{"formula": "Hf6RuSn2", "sg": "P-62m", "xc": "DFT (r2SCAN)", "net magnetic moment [μB/atom]": 0.00}
{"formula": "CsPS4", "sg": "C2/m", "xc": "r²SCAN+rVV10", "net magnetic moment [μB/atom]": 0.00}
{"formula": "Li3DyCuAg3", "sg": "P4mm", "xc": "DFT (r2SCAN)", "remark": "4f moments left out", "net magnetic moment [μB/atom]": 0.00}
{"formula": "NaLaGeI6", "sg": "P312", "xc": "r²SCAN+rVV10", "net magnetic moment [μB/atom]": 0.00}
{"formula": "CaHf7As8", "sg": "Fm-3m", "xc": "DFT (r2SCAN)", "net magnetic moment [μB/atom]": 0.00}
{"formula": "SrNd3ON3", "sg": "P4/mmm", "xc": "DFT (r2SCAN)", "remark": "4f moments left out", "net magnetic moment [μB/atom]": 0.00}
{"formula": "L12 TaRh3", "sg": "Pm-3m", "xc": "DFT (r2SCAN)", "net magnetic moment [μB/atom]": 0.00}
{"formula": "Tl2TeO3", "sg": "P21/c", "xc": "r²SCAN+rVV10", "net magnetic moment [μB/atom]": 0.00}
{"formula": "Be3ZnPo4", "sg": "I-42m", "xc": "DFT (r2SCAN)", "net magnetic moment [μB/atom]": 0.00}
{"formula": "Tl2CdSiSe4", "sg": "I-42m", "xc": "r²SCAN+rVV10", "net magnetic moment [μB/atom]": 0.00}
{"formula": "ThTe2I2", "sg": "P-1", "xc": "vdW-DF3-opt2", "net magnetic moment [μB/atom]": 0.00}
{"formula": "KSbAs", "sg": "C2/m", "xc": "r²SCAN+rVV10", "net magnetic moment [μB/atom]": 0.00}
{"formula": "Ba(ClO2)2", "sg": "C2", "xc": "DFT (r2SCAN)", "net magnetic moment [μB/atom]": 0.00}
{"formula": "Th2PaPt4", "sg": "P-1", "xc": "DFT (r2SCAN)", "net magnetic moment [μB/atom]": 0.00}
{"formula": "rhombohedral Cr2S3", "sg": "R-3", "xc": "r²SCAN+rVV10", "remark": "the magnetic order is undecided", "net magnetic moment [μB/atom]": 0.00}
{"formula": "Pd3ZnIn2", "sg": "P-3m1", "xc": "DFT (r2SCAN)", "net magnetic moment [μB/atom]": 0.00}